First-principles data

crystal; symmetry; system; functional; remark; result
Pb3Sn2S2Te3; No. 8; (010) facet, thickness t = 6.5 Å; PBEsol; -; ionization potential 4.46 eV
YSc6InN8; No. 160; neutral vacancy on the Sc sublattice (site 5 of 6), 48-atom supercell; r²SCAN+D3(BJ)-ATM; doubtful: the moment doesn't fit the electron count, so bands are partly filled on this k-mesh; "total spin magnetic moment of the cell 2.28 Bohr magnetons; largest single-site spin moment (m_max) 0.419 Bohr magnetons"
NbAu2; P6/mmm; Co substituting for Au, 1 in 18; PBEsol; -; DOS within ~0.4 eV of EF 0.381 states/eV per atom
MgAg2GeS4; No. 82; -; PET-OMat-S (machine-learned potential); -; cell volume per atom 22.9 A^3/atom
ordered BaZn0.5Hg1.5AlGe; No. 5; -; PET-OMat-S (machine-learned potential); -; "transverse acoustic velocity vT in polycrystalline form 1.653 km s⁻¹; θD from the mean sound velocity 186.9 K"
CaNiN; P42/mmc; Pd substituting for Ni, 25% Pd; r2SCAN; -; DOS within ~0.4 eV of EF 0.471 states/eV per atom
Ni2AuCu8; C2/m; (001) surface, 11.0 Å film; PBEsol; -; DOS within ~0.2 eV of EF 0.479 states/eV per atom
NiCu3Al; No. 8; -; WC; -; "DOS within ~0.4 eV of EF 0.601 states/eV per atom; spin polarization near the Fermi level -9.53 %; largest single-site spin moment (m_max) 0.148 Bohr magnetons"
CaMnRhP2; I-4m2; (100) surface, 7.9 Å film; LDA; doubtful; electron work function 4.19 eV
Ru4Rh3Ni; P-6m2; (11-20) surface, 6.7 Å film; r²SCAN+rVV10; doubtful: it includes the strain energy of another functional's geometry; surface energy per unit area 3.37 J m⁻²
Hf5Mn4Ga; P4/mmm; (110) surface, 8.9 Å film; r2SCAN; doubtful: the cells may differ in a second way, such as a distortion that only some of them made, so their differences needn't come from the stated change; vertical distance between the film's topmost and bottommost nuclei 7.844 angstrom
CaCdC2O6; R-3; Lu substituting for Ca, 1 in 4; HSE06; doubtful: it includes the strain energy of another functional's geometry; substitution energy 1.30 eV